compound; symmetry; theory; result
Fe2PbCl8; C2/m; r2SCAN+U+rVV10; mean atomic volume 28 Å3/atom
Sc4SbSe2; Cmcm; r2SCAN; "real part of the dielectric function at 633 nm -0.41; imaginary relative permittivity (2nk) at 633 nm 12"
C14H16FeN2O6; P21/c; r2SCAN+rVV10; "effective electron mass at 5° to the a* axis 10 m_0; electron effective mass along a direction 5° from [001] 15 m_0; effective electron mass in the b direction 17 m_0"
La2TlIO8; C2/m; r2SCAN; mean atomic volume 15 Å3/atom
C5H12MgN2O9; P-1; r2SCAN with spin–orbit coupling; Eg (r2SCAN+SOC) 2.98 eV
Al5CuPtCa; Imm2; r2SCAN; "absolute value of the nuclear quadrupole coupling constant of copper 2.02 MHz; frequency of the uppermost Cu NQR line 1.04 MHz"
GaTi4P; P4/mcc; r2SCAN; "absorption cross section per unit volume of a small sphere in water from 400 to 700 nm 17 μm²/μm³; absorption cross section per unit volume of a small sphere in water from 700 to 1350 nm 4.8 μm²/μm³"
In3Hf2Mg; Cmmm; r2SCAN; "mean atoms-in-molecules (AIM) basin volume for Mg 6.8 Å^3; mean atoms-in-molecules (AIM) basin volume for Hf 19.3 Å^3; mean atoms-in-molecules (AIM) basin volume for In 27.5 Å^3"